First-principles data

Compound & Space group & Functional & Remark & E_form [eV per atom] \\
\hline
SrCuBiSe3 & P21/m & DFT (r2SCAN) & - & -0.99 \\
AgPdP & F-43m & rMS-RPBEl & - & -0.02 \\
Zr2CoAs4 & P-4m2 & DFT (r2SCAN) & - & -0.81 \\
Ca2Cd2SiGe & Imma & r2SCAN+D3(BJ)-ATM & - & -0.46 \\
Zr4Te3Se5 & Cm & r2SCAN+rVV10 & doubtful: it includes the strain energy of another functional's geometry & -1.37 \\
Rh2B & Pnnm & SG4 & - & -0.27 \\
Cd2Ta2O7 & Fd-3m & MS1 & - & -2.29 \\
Y4RuZn3 & P4/mmm & r2SCAN+rVV10 & - & -0.41 \\
Ba3La & P-6m2 & DFT (r2SCAN) & - & 0.13 \\
CaMg2Pt3 & P4/mmm & hybrid DFT (HSE06) & - & -0.90 \\
Hf2Sn2Te3S5 & P1 & DFT (r2SCAN) & doubtful: it includes the strain energy of another functional's geometry & -0.89 \\
Ba6Sr2CaZn3 & Cmm2 & hybrid DFT (HSE06) & - & -0.05 \\
MgAg2TiSe4 & I-4 & SOGGA & - & -0.60 \\
SrPtCu & P-6m2 & mBEEF & - & -0.55 \\
V2Ru5Ir & Amm2 & hybrid DFT (HSE06) & - & -0.23 \\
Nb2Mn3Si & R-3m & r2SCAN+rVV10 & - & -0.35 \\
Ga4PAs2Sb & P-42m & SCAN+rVV10 & - & -0.28 \\
SnSe2O6 & P21/c & DFT (PBEsol) & - & -1.11 \\
HfPtGa & P63/mmc & hybrid DFT (HSE06) & - & -0.99 \\
Li2CdIn & F-43m & BEEF-vdW & - & -0.25 \\
CsK2I3 & P-3m1 & DFT (PBEsol) & - & -1.64 \\
PtPdAgIn & Pmmm & vdW-DF2 & - & -0.27 \\
CdInGaSnAs4 & I-4 & PET-MAD-S 1.6 (machine-learned potential) & - & -0.29 \\
Ag3Rh & P63/mmc & r2SCAN+SOC & - & 0.22 \\
Hg3S2Te & P3m1 & rSCAN & doubtful: it includes the strain energy of another functional's geometry & -0.22 \\
Sn2Zn3O5 & R3m & MS-B86bl & doubtful: it includes the strain energy of another functional's geometry & -1.00 \\
Cu2HgSiSeTe3 & Cm & PET-OMAD-S (machine-learned potential) & - & -0.11 \\
BeAg2SnS4 & I-42m & MS1 & - & -0.42 \\
Ni2CuAl3 & P-3m1 & DFT (r2SCAN) & - & -0.55 \\
CdAlInS4 & I-4 & BLYP & - & -0.84 \\
Cs4Li4Te3S & I4mm & PET-MAD-S 1.6 (machine-learned potential) & - & -1.30 \\
AgScSe2 & I-42d & PET-MAD-S 1.6 (machine-learned potential) & - & -1.13 \\